formula; theory; electron barrier from the first layer into the second [eV]; hole barrier from the first layer into the second [eV]; computed first layer's gap [eV]; computed second layer's gap [eV]
AlxGa1−xAs (x = 0.125)/AlP heterojunction (substrate: AlP(001)); HSE06 + SOC; -0.580; 1.25; 1.58; 2.25